Computed values

compound & symmetry & case & theory & result & experimental value \\
\hline
CsAg & Pm-3m & - & derived from r²SCAN and from the RPA on the volume (on r²SCAN's orbitals) & RPA contraction 2.5 % & - \\
cobalt(III) fluoride (CoF3) & Cmmm & - & r²SCAN+U & maximum atomic magnetic moment μ_max 3.13 μ_B; μ_0M_s 0.00 T; FM stabilisation energy against the most favourable competing order -240 meV per magnetic atom & CoF3 (R-3c): ordered moment = 4.4 μB (for Co, 4.2 K) \\
BaSrCa2Si2 & P21/m & - & DFT (r2SCAN) & formation energy from the elements -0.54 eV atom⁻¹ & - \\
Sr2CrOsO6 & P4/mcc & - & r²SCAN+U & V/N 11.9 Å³/atom & - \\
BaMnNbO5 & P-1 & - & r²SCAN+U & calculated VBM–CBM gap 1.61 eV & - \\
GaRuO4 & P21/c & - & DFT (r2SCAN) & formation energy from the elements -1.47 eV atom⁻¹ & - \\
Li2Fe2Ru2O9 & P3c1 & (01-12) surface plane & DFT (r2SCAN) & specific surface energy 1.19 J/m2 & - \\
AuAl2TiS5 & Pmmm & - & r²SCAN+rVV10 & calculated density 4.06 g/cm3; E_hull (compound itself excluded from the hull) 170 meV atom⁻¹; cohesion energy 4.55 eV atom⁻¹; electronic density of states at the Fermi level N(EF) 0.14 per eV per atom & - \\
NbMoO2 & Pm & - & DFT (r2SCAN) & calculated density 7.25 g/cm3; E_hull (compound itself excluded from the hull) 143 meV atom⁻¹; cohesion energy 6.39 eV atom⁻¹; electronic density of states at the Fermi level N(EF) 0.40 per eV per atom & - \\
La2In3N5 & Cmc21 & - & DFT (r2SCAN) & V/N 17.7 Å³/atom & - \\
Ti2V3N5 & C2/m & (100) surface & DFT (r2SCAN) & specific surface energy 1.82 J/m2 & - \\
HgReO3 & Pmma & non-spin-polarized & r²SCAN+rVV10 & V/N 15.7 Å³/atom & - \\